{"compound": "lutetium gallium aluminum oxide LuGa₂AlO₆", "space_group": "Cm", "method": "DFT (PBE)", "mean electron effective mass [m_e]": 0.35}
{"compound": "Ge2 In1 S5 Sb1", "system": "freestanding sheet", "method": "GLLB-SC", "mean electron effective mass [m_e]": 0.26}
{"compound": "Ge2 O6 Si1 Zr1", "space_group": "Amm2", "method": "r²SCAN+rVV10", "mean electron effective mass [m_e]": 0.48}
{"compound": "InGa3Al2N6", "space_group": "P3m1", "system": "-0.75% biaxial strain in the (0001) plane", "method": "DFT (PBEsol)", "mean electron effective mass [m_e]": 0.21}
{"compound": "yttrium scandium gallium nitride YSc₂Ga₂N₅", "space_group": "Imm2", "system": "[001] axis strained uniaxially by +0.8%", "method": "r²SCAN+D3(BJ)", "mean electron effective mass [m_e]": 0.36}
{"compound": "Br4 Cd2 F2 Zn1", "space_group": "Pmmm", "method": "r2SCAN meta-GGA", "mean electron effective mass [m_e]": 0.30}
{"compound": "24R-SiC", "expt.": "SiC (α, P63mc): electron mass = 0.6 m_e (averaged effective mass)", "method": "SCAN", "mean electron effective mass [m_e]": 0.46}
{"compound": "O5 Sb1 Ta1", "space_group": "I4mm", "system": "20 GPa", "method": "DFT (PBE)", "mean electron effective mass [m_e]": 1.04}
{"compound": "Hf2SnSiO8", "space_group": "I-4m2", "system": "+1.5% biaxial strain in the (001) plane", "method": "DFT-LDA", "mean electron effective mass [m_e]": 0.58}
{"compound": "hafnium palladium sulfide HfPdS₄", "space_group": "P2/m", "method": "LAK", "mean electron effective mass [m_e]": 0.47}
{"compound": "h-BN", "space_group": "P6₃/mmc", "system": "[11̄00] axis strained uniaxially by +1.5%", "method": "r²SCAN+rVV10", "mean electron effective mass [m_e]": 0.54}
{"compound": "Cl1 Cs1 H1 K1", "space_group": "P4mm", "method": "optB88-vdW", "mean electron effective mass [m_e]": 0.84}
{"compound": "Ge1 N4 Si2", "space_group": "P2₁/m", "system": "(001)-plane biaxial strain: +0.8%", "method": "DFT (PBE)", "mean electron effective mass [m_e]": 0.41}
{"compound": "potassium gold sulfide KAuS", "space_group": "Cmcm", "system": "[001] axis strained uniaxially by -2.4%", "method": "r2SCAN meta-GGA", "mean electron effective mass [m_e]": 0.46}
{"compound": "Cd3MgSe3Te", "space_group": "P3m1", "system": "+1% uniaxial strain along [11-20]", "method": "GLLB-SC", "mean electron effective mass [m_e]": 0.13}
{"compound": "cubic SrSnO3", "space_group": "Pm-3m", "system": "at 4 GPa", "method": "r2SCAN meta-GGA", "mean electron effective mass [m_e]": 0.24}
{"compound": "ZnSn3O4", "space_group": "P4mm", "method": "DFT-LDA", "mean electron effective mass [m_e]": 0.52}
{"compound": "cadmium zinc selenide CdZnSe₂", "space_group": "Cm", "method": "revTPSS", "mean electron effective mass [m_e]": 0.09}
{"compound": "Pb2ZrTiO6", "space_group": "P4/mmm", "method": "DFT-LDA", "remark": "doubtful", "mean electron effective mass [m_e]": 0.72}
{"compound": "Bi1 Sb1 Sn1 Te4", "system": "freestanding sheet, +3% in-plane uniaxial strain perpendicular to the shortest lattice vector", "method": "DFT (PBE)", "mean electron effective mass [m_e]": 0.11}
{"compound": "SnSi3O8", "space_group": "Cmmm", "method": "DFT (PBEsol)", "mean electron effective mass [m_e]": 0.35}
{"compound": "indium aluminum nitride InAl₃N₄", "space_group": "P3m1", "method": "GLLB-SC", "mean electron effective mass [m_e]": 0.31}
{"compound": "lead titanium oxide PbTiO₃", "space_group": "Pm3̄m", "system": "5 GPa", "method": "LDA (VWN)", "remark": "doubtful", "mean electron effective mass [m_e]": 0.60}
{"compound": "rock-salt MgS", "space_group": "Fm3̄m", "method": "DFT (PBE)", "mean electron effective mass [m_e]": 0.35}
{"compound": "zinc lead oxide ZnPb₂O₃", "system": "freestanding sheet", "method": "DFT (PBE)", "mean electron effective mass [m_e]": 0.46}
{"compound": "Li6TeO6", "space_group": "R-3", "system": "+3.6% biaxial strain in the (0001) plane, other dimensions held", "method": "DFT (PBE)", "mean electron effective mass [m_e]": 0.69}
{"compound": "aluminum scandium oxide AlScO₃", "space_group": "P3m1", "method": "PBE+D3(BJ)", "mean electron effective mass [m_e]": 0.45}
{"compound": "S3 Se1 Te1 Zn5", "space_group": "Imm2", "method": "DFT (PBEsol)", "mean electron effective mass [m_e]": 0.13}
{"compound": "Mo1 Se1 Te1", "space_group": "P6̄m2", "method": "DFT-LDA", "mean electron effective mass [m_e]": 0.71}
{"compound": "Ag4 O1 S1", "space_group": "P4̄3m", "method": "DFT (PBEsol)", "mean electron effective mass [m_e]": 0.39}
{"compound": "Ge2 Sc2 Te5", "space_group": "P3̄m1", "method": "DFT (PBEsol)", "mean electron effective mass [m_e]": 0.50}
{"compound": "SnGeSe2", "space_group": "Pmc21", "system": "+0.75% biaxial strain in the (001) plane", "method": "DFT-LDA", "mean electron effective mass [m_e]": 0.25}